Crystal; Space group; experimental value; Functional; Heat of formation [eV atom⁻¹]
Al3ZnSr2; Cm, #8; -; r²SCAN; -0.3
Ag4TeSe5; Pm, #6; -; r²SCAN+rVV10; 0.0
NbNaCs2Se4; Fddd, #70; -; r²SCAN+rVV10; -1.3
V2InCl6; P-31m, #162; -; r²SCAN; -1.5
Rh3LaGe2; P6_3/mmc, #194; -; r²SCAN; -0.8
Bi2AgSe3Cl; C2/m, #12; -; r²SCAN+rVV10; -0.5
GaInS3; P6_1, #169; -; r²SCAN+rVV10; -0.8
Al12V; Im-3, #204; -; r²SCAN; -0.1
IrSc2O6; P4_2/mnm, #136; -; r²SCAN; -2.4
Mg2TeSe; R3m, #160; -; HSE06; -1.2
CuTiGeAs; P4/nmm, #129; -; r²SCAN; -0.5
PdMnBi2O6; C2/c, #15; -; r²SCAN+U; -1.3
orthorhombic Ba2SiO4; Pnma; formation enthalpy -2287.8 kJ/mol (298 K); r²SCAN; -3.3
Pd2TbSi2; I4/mmm, #139; -; r²SCAN; -1.0
HfTiIr; Imma; -; r²SCAN; -0.8
gamma-MoC; P-6m2, #187; formation enthalpy -8.4 kJ/mol (simple hexagonal, 298 K); r²SCAN; -0.1